Calculated properties

## CsXeF7 (cesium heptafluoroxenate) in P2_13
DFT-r2SCAN results
single-crystal elastic constant C11: 24.9 GPa
single-crystal elastic constant C12: 11.6 GPa
single-crystal elastic constant C44: 7.2 GPa

## Ca2Bi2Se5 in P-3m1, electrons
HSE06 with spin–orbit coupling results
thermoelectric power (TEP) at 900 K with doping of 1e+18 per cubic centimetre: -405 μV/K
thermoelectric power (TEP) at 900 K with doping of 1e+19 per cubic centimetre: -324 μV/K
thermoelectric power (TEP) at 900 K with doping of 1e+20 per cubic centimetre: -162 μV/K

## Nb7Co6 μ phase
DFT-r2SCAN results
vibrational free energy at 50 K: 33 meV/atom
vibrational free energy at 100 K: 31 meV/atom
vibrational free energy at 200 K: 15 meV/atom
vibrational free energy at 298 K: -12 meV/atom
vibrational free energy at 600 K: -137 meV/atom
vibrational free energy at 1000 K: -362 meV/atom

## Ag2Co3(P2O7)2 in P-1
DFT-HSE06 results
high-frequency dielectric constant: 3.15
refractive index (RI): 1.77
optical birefringence: 0.022
reflectivity below the band gap: 0.078
α_e: 26.2 Å³ per formula unit

## Ag6SiO4(SO4) in I4_1/amd
HSE06 with spin–orbit coupling results
intrinsic carrier concentration at 600 K: 1e+16 cm^-3
intrinsic carrier concentration at 900 K: 3.7e+17 cm^-3

## Cu2ScO4 in C2/c, at 300 K
DFT-r2SCAN results
intragrain lattice thermal conductivity along a for a grain size of 100 nm: 9.1 W/mK
b-axis κ_ph within one 100 nm crystallite: 7.7 W/mK
intragranular κ_lat along the c axis (grain size 100 nm): 9.3 W/mK

## BaMnPtO6 in P312, calculated at 600 K
DFT-r2SCAN results
median mean free path of heat carriers: 8.5 nm
median group velocity of heat-carrying phonons: 2.4 km/s
median relaxation time of heat-carrying phonons: 4.2 ps

## MFM-300(V) (C16H8O10V2)
r2SCAN+rVV10 and HSE06 results
maximum thickness-shear electromechanical coupling coefficient k²: 0.2 %
largest effective e_31 of a substrate-clamped film: 0.04 C m⁻²
maximum thin-film energy harvesting figure of merit: 0.08 GPa

## Ca2YMoO6 in P21/c
r2SCAN+U results
highest lattice vibrational frequency: 766 cm⁻¹
phonon band center: 321 cm⁻¹
Debye temperature from the first moment of the phonon density of states: 616 K
largest frequency gap in the phonon band structure: 95 cm⁻¹
E_ZPE: 59.7 meV/atom
gravimetric heat capacity at constant volume (298 K): 0.554 kJ/(kg K)

## SrMn2Sb2 in P-3m1
r2SCAN+rVV10 and HSE06 results
highest polar LO phonon frequency: 220 cm⁻¹

## ordered Hg0.25Cd0.75S in P-43m
r2SCAN and r2SCAN+rVV10 results
remark: signs depend on the cell's orientation
r41 Pockels coefficient: -5.85 pm/V

## NaZn4As3 in R-3m
HSE06 with spin–orbit coupling results
intrinsic S_aa(600 K): -235 μV/K
intrinsic S_aa(900 K): -221 μV/K
undoped c-axis Seebeck coefficient at 600 K: -543 μV/K
undoped c-axis Seebeck coefficient at 900 K: -395 μV/K

## ZnInAlF6 in Imma, hole carriers
r2SCAN with spin–orbit coupling results
remark: The holes are so heavy that they may hop rather than move in bands, which the calculation assumes
thermoelectric power (TEP) at 900 K with doping of 1e+18 per cubic centimetre: 826 μV/K
thermoelectric power (TEP) at 900 K with doping of 1e+19 per cubic centimetre: 627 μV/K
thermoelectric power (TEP) at 900 K with doping of 1e+20 per cubic centimetre: 429 μV/K
thermoelectric power (TEP) at 900 K with doping of 1e+21 per cubic centimetre: 228 μV/K

## Cu3Fe4V6O24 in P1
r2SCAN+U results
remark: without LO-TO splitting
highest-frequency Γ mode without LO–TO splitting: 974 cm⁻¹

## ScAuGe in F-43m, calculated at 600 K
DFT-r2SCAN results
third-order anharmonic force in classically sampled thermal configurations as a percent of the harmonic force: 23
percentage contribution of four-phonon processes to the scattering of heat-carrying phonons: 15
percentage contribution of tunneling to thermal conductivity: 2

## PdSeO3 (palladium selenite) in C2/m
r2SCAN+rVV10 results
remark: without LO-TO splitting
highest-frequency Γ mode without LO–TO splitting: 810 cm⁻¹